DFT results

According to PBEsol, a neutral Zn-on-Ga antisite in spinel ZnGa2O4 (space group Fd-3m) (28-atom cell) has a computed max. energy gap near E_F of 1.957 eV and a computed electronic gap between occupied and empty levels of 0.000 eV.

According to PET-OMAD-S+D3(BJ) (machine-learned potential), a two-dimensional crystal of SSeW (space group C2/m) (1L) has a ΔE_f of -0.64 eV/atom.

At the SevenNet-0 (machine-learned potential) level, Au2Bi2InSn (space group R3m) shows an elastic stiffness constant C44 of 9.16 GPa, a Poisson's ratio (Voigt–Reuss–Hill average) of 0.429, a polycrystalline P-wave velocity of 2.567 km s⁻¹, an aggregate shear-wave velocity V_S of 0.903 km s⁻¹ and a Debye temperature from elastic constants of 100.6 K.

According to PBEsol, MgNiO2 (space group P4/mmm) has a density ρ of 5.382 g/cm³, a ⟨d_NN⟩ of 2.061 Å, a mean interatomic distance between magnesium and its 6 nearest neighbouring atoms of 2.070 Å and a mean interatomic distance between nickel and its 6 nearest neighbouring atoms of 2.070 Å.

At the PBEsol level, a neutral germanium-on-silicon antisite (site 2 of 2) in ordered Pd2Ge0.5Si0.5 (space group P-6) (vs. pure elements, 36 atoms/cell) shows a defect formation enthalpy ΔH_f of 0.74 eV.

According to PBE+D3, a two-dimensional crystal of ordered Bi2S1.5Se1.5 (space group C2/m) (1L) has an electron affinity χ of 5.14 eV.

At the HSE06@PBE level, SSb2SeTe (space group R3m) shows a computed band-gap energy of 0.74 eV.

According to PBE, O3SnZn(001) surface (space group C2/m) (11.8 Å thin film) has an ionization energy of 7.66 eV.

According to PBE, In2N5Sc2Y(100) surface (space group C2/m) (4.7 Å thin film) has a work function φ of 4.69 eV.

According to MACE-MPA-0+D3(BJ) (machine-learned potential), a two-dimensional crystal of ordered InTe0.5Se0.5 (space group R3m) (1L) has an energy of cleavage of 0.31 J/m2.

At the r2SCAN+rVV10 level, a sheet of ZrNCl (space group R-3m) (1 layer) shows an ionization energy of 6.93 eV.

According to r²SCAN, Ta4NbVN6 (space group P3) has a computed band-gap energy of 0.00 eV.

According to PBE, LiNbS3(11-20) surface (space group R3c) (6.3 Å thin film) has an electron affinity χ of 4.96 eV.

At the PBE level, Ag2CuI4Na (space group P-42m) shows a K_0 of 23 GPa.

According to PBE, a neutral Si-on-C antisite in SnSi3CGe3 (space group R3m) (32-atom cell, from the pure elements) has a defect formation enthalpy ΔH_f of -0.87 eV.

According to PBEsol, the (110) surface of HfTi2N2O (space group I4mm) (8.7 Å film) has a density of states within about 0.2 eV of the Fermi energy of 0.504 states/eV per atom.